Calculated properties

1. clean NiSi(010) (Pnma setting, b the shortest axis), surface Ni atom (bonded to 4 Si, and to O of the adsorbate; level with the adsorbate-free surface's top heavy atom) beside reacted O3 (split into O (on Si) and 2 × O (on Ni and Si)), adsorption density 0.89 nm⁻²: r2SCAN ΔSCF on r2SCAN+rVV10 geometries (remark: its lab check passed, but had no case like this; the thin slab distorts; the surface is metastable, as it has a lower form; other products may be lower) binding energy offset of the nickel 2p3/2 photoemission peak from the substrate's own peak -1.21 eV, initial-state part of BE(Ni 2p3/2) − BE(substrate Ni 2p3/2) -1.11 eV, final-state contribution to the Ni 2p3/2 core-level shift relative to the substrate peak -0.10 eV
2. amorphous InGaZnO_x (In/Ga/Zn molar ratio 3/1/1), O atom (bonded to 3 In and 1 Zn; 3.51 Å from the defect) at interstitial H (charge +1; as a hydroxyl; nearest metals In at 2.4 Å, In at 2.5 Å, In at 2.6 Å, Ga at 3.1 Å and In at 3.1 Å): DFT-r2SCAN (remark: not checked against measurements; a learned potential made the glass; without the cell's charged background, about 0.2 eV higher per unit of positive charge; with the core hole its sign may differ) O 1s XPS binding energy shift (initial-state approximation) referenced to the mean of all O sites in the defect-free film 0.49 eV, O 1s binding energy shift in the initial-state approximation, relative to the same atom without the defect 0.03 eV
3. a-HfO₂/a-Al₂O₃ stack, Hf atom (bonded to 5 O at 2.01 to 2.26 Å; 2.0 Å from the defect's centre; 2.1 Å into the amorphous HfO2 from the interface) at an O vacancy (charge +1; spin moment 1 μB; 3.1 Å into the amorphous HfO2 from the interface) in a stack: r2SCAN ΔSCF on HSE06 geometries (remark: atoms' shifts narrowly missed their lab check; one small model of the interface; the mean of any spin-split line; the frozen core made Hf's shifts 21% too large in test molecules) Hf 4f core-level shift (CLS) referenced to the same atom in the defect-free cell 0.19 eV
4. gaseous SnCl2(OH), name: dichloro(hydroxo)tin: ωB97M-V without VV10//ωB97X-D3(BJ) (remark: not checked against measurements) α_iso (static, electronic) 11.1 Å3
5. 2H-AlN, B substitutional on Al, charge +1, spin 1/2, about Cs symmetry, nucleus: Al with 4 N at 1.86 to 1.88 Å, 1.88 Å from the atom with the most spin, mean of 2 alike: DD-PBE0 on HSE06 geometries net spin within the atom's Voronoi cell 0.000 electrons
6. decomposition of chemisorbed or physisorbed AlH(CH₂CHCH₂) to surface-bound Al(CH₂CHCH₂) and H on Al/Rh-terminated RhAl(110): RPBE//rev-vdW-DF2 activation energy (E_a) relative to the adsorbed reactant state 0.04 eV
7. 4H-SiC (#186), Ta substitutional on C, 4H polytype, C k site, charge state +1, Ta relaxed off-site, free-carrier scattering neglected, defect concentration 1×10²⁰ cm⁻³, directionally averaged: PBEsol (partly with r2SCAN force constants) + T-matrix and Boltzmann transport (remark: the same calculation in r2SCAN missed its lab check on dopants that give free carriers; from a small supercell, whose images affect the defect strongly) κ_lat at 300 K with the defects modeled as pure mass disorder 127 W/m·K
8. Si-terminated fluorite NiSi2(111) / 7 atomic planes of Ta-terminated rock-salt TaN(111) / Si-terminated fluorite NiSi2(111) junction, stack listed bottom to top, 3:4:3 surface unit cells, maximum strain 3%, twist between close-packed rows of successive crystals 30° then 30°, leads aligned: DFT-r2SCAN (remark: an idealized interface) interlayer distance between TaN and the upper NiSi₂ 2.11 Å, minimum N–Si separation across the TaN/upper NiSi₂ interface 3.33 Å, minimum Ta–Si separation across the TaN/upper NiSi₂ interface 2.48 Å, minimum Ta–Ni separation across the TaN/upper NiSi₂ interface 2.94 Å
9. (0001) surface of fluorinated α-Al₂O₃, 15.3 F atoms/nm², reaction Al* + F* + H2O(g) → Al(OH)* + HF(g) at a top Al atom (originally bonded to 3 O and 3 F), surface area of 1.37 nm² per cell: HSE06-D3(BJ)//r2SCAN+rVV10 (remark: not checked against measurements) ligand uptake energy (negative = exothermic) 0.22 eV
10. dissociative electron attachment to gas-phase TiCl₄(CO) yielding Cl⁻ and TiCl₃(CO): B2GP-PLYP-D3(BJ)//ωB97X-D3(BJ) (remark: not checked against measurements) minimum energy thermochemically required for the reaction at 0 K 0.03 eV
11. Mo((CH3)3CN)2(N(CH3)2)2 adsorbed on Mo(110) precovered with 1.1 (CH3)3CN per nm², in-plane cell area 1.75 nm²: rev-vdW-DF2 (remark: an adsorbed state may be short-lived) Bader net charge Q_ads -1.61 e, change in work function due to adsorption -0.89 eV, top harmonic vibrational frequency of the adsorbed species 3064 cm-1
12. Sc-substituted wurtzite AlN (25% cation-site substitution), zero pressure, one Al₃₆Sc₁₂N₄₈ SQS: DFT-HSE06 (remark: this method missed its lab check) computed band gap (counting any defect levels) 4.83 eV